Calculated properties

Fe4HfGe6 (space group I-42m), (001) surface, 4.3 Å film; DFT-PBEsol; theoretical band gap: 0.0 eV
Hf6C5O (space group C2/m), (010) surface, 14.6 Å film; HSEsol; theoretical band gap: 0.0 eV
Y4SnSiS2 (space group I-4m2); DFT (LDA); theoretical band gap: 0.0 eV
GaPd2Y2 (space group P4/mbm); HISS; theoretical band gap: 0.0 eV
PtNiLa2O6 (space group P2_1/c); DFT-HSE06; theoretical band gap: 3.4 eV
CuNiPdLa2 (space group P2_1/m), (010) surface, 6.2 Å film; HSEsol; theoretical band gap: 0.0 eV
cubic BaSnO3 (space group Pm-3m); HSEsol; theoretical band gap: 2.4 eV; vs observed: band gap = 3.0 eV (perovskite, approximate)
Sn2SrRbCsS4 (space group Cm); DFT-HSE06; theoretical band gap: 1.4 eV